## hydroxylated monoclinic HfO2(-111) surface (2.3 terminal OH/nm², 2.3 bridging OH/nm²), surface Hf atom (bonded to 6 O, and to N of the adsorbate; 1.8 Å below the adsorbate-free surface's top heavy atom; one of 2 alike) beside the adsorbed product of the step O-H* + HfCp(NMe2)3 → O-Hf(NMe2)3* + CpH, coverage 0.76 × 10¹⁴ cm⁻²
PBEsol ΔSCF on r2SCAN+rVV10 geometries results
remark: its lab check passed, but had no case like this; the product may have lower forms; less sure for a transition metal in a compound
core-level Hf 4f7/2 binding-energy shift (relative to the substrate's own line): -0.05 eV

## amorphous phase of InGaZnO4 (270 K/ps quench), O atom (bonded to 4 In at 2.07 to 2.41 Å), pristine, quenched model 7
HSE06 on r2SCAN geometries results
remark: such values missed their lab check; a learned potential made the glass
quadrupole coupling C_Q of ¹⁷O: -3.29 MHz

## alpha-quartz SiO2 (space group P3221), interstitial H next to interstitial O, charge +1, atom: O with 1 O at 1.46 Å and 2 Si at 1.75 to 1.76 Å, bonded to the defect's own O
HSE06 ΔSCF on r2SCAN geometries results
remark: such values missed their lab check
core-level O 1s binding-energy shift (relative to the perfect crystal): 4.25 eV

## Ru (space group P6_3/mmc), substitutional Mo impurity
RPBE + defect scattering theory results
residual resistivity in the dilute limit (averaged over directions): 1.24 μΩ cm per at.%

## bare Mo(110), Si atom (in ClSi; bonded to Cl, and to 4 Mo of the surface; one of 2 alike) of reacted Si2Cl6 (split into 2 × ClSi (on Mo) and 4 × Cl (on Mo)), coverage 0.89 per nm²
r2SCAN ΔSCF on r2SCAN+rVV10 geometries results
remark: its lab check passed, but had no case like this; other products may be lower
core-level Si 2p3/2 binding energy (from the Fermi level, calibrated to one measured line): 99.40 eV

## formation of surface-bound Ta(N(CH3)2)2 and N(CH3)2 fragments from adsorbed Ta(N(CH3)2)3 on the (110) face of Al3Ta terminated by Al atoms
rev-vdW-DF2 results
Ta-N distance in the transition state (breaking bond): 2.78 Å
magnitude of the transition state's imaginary frequency (rigid slab): 168 cm-1
net Bader charge on the adsorbate in the transition state: -1.16 e
zero-point correction to the forward barrier: -0.04 eV

## Si(111), with one CH3 on each top Si atom, recoil ejection of Si from the surface, kick along the outward normal to the Si atom, which has 4 Si-Si bonds to the surface and lies 3.09 Å below the highest atom, 1.15 nm² cell at 0 K
r2SCAN results
remark: this method missed its lab check on differences between elements' cohesive energies
frozen-atom removal energy (to take neutral Si far away with every atom frozen): 9.21 eV

## pair of neutral H and Ba atoms in vacuum, lowest potential curve found, separated-atom asymptote set to zero
scalar-relativistic ωB97M-V results
remark: not checked against measurements
interaction energy (0.05 Å apart): 10382.4 eV
interaction energy (0.07 Å apart): 6479.0 eV
interaction energy (0.1 Å apart): 3761.4 eV
interaction energy (0.125 Å apart): 2612.6 eV
interaction energy (0.15 Å apart): 1920.1 eV
interaction energy (0.2 Å apart): 1154.0 eV

## β-Si3N4 (space group P6_3/m), Ge atom occupying a N lattice site, charge state +3, at the N site coordinated by 3 Si at 1.73–1.74 Å
r2SCAN results
remark: such values missed their lab check; the frozen core may make Si's shifts 10 to 20% too large
initial-state Si 2p binding-energy shift from the perfect crystal (mean over 2 atoms 2.1 Å from the defect's centre): 1.57 eV
initial-state Si 2p binding-energy shift from the perfect crystal (one atom 2.6 Å from the defect's centre): 2.32 eV
initial-state Si 2p binding-energy shift from the perfect crystal (mean over 2 atoms 3.5 Å from the defect's centre): 1.77 eV